With ωB97M-V/SMD//B3LYP-D4, we obtain for the InAs model cluster In(OH)2(H2O)-AsH2 at the first transition state of its indium–arsenic bond cleavage by HF in aqueous medium (2 further explicit waters, etchant at 1 mol/L, a path on which the metal first binds the new group; at this point: In-F forms) a Wiberg bond index of the In–As bond to the leaving group of 0.99, an IAO charge on the central In atom of 1.32 e, a charge of the departing As atom in the intrinsic atomic orbital basis of -0.11 e and a WBI of the forming In–F bond of 0.14.
With ωB97M-V/SMD//B3LYP-D4, we obtain for the third oxidation transition state of the In-As bond in the InAs model cluster In(OH)2(H2O)-AsH2 with aqueous H2O2 (4 further explicit waters, etchant at 1 mol/L, multistep oxidation; at this point: In-As breaks) (remark: the vibrations don't confirm a saddle) a Wiberg bond index of the In–As bond to the leaving group of 0.22, an IAO charge on the central In atom of 1.51 e and a charge of the departing As atom in the intrinsic atomic orbital basis of 0.64 e.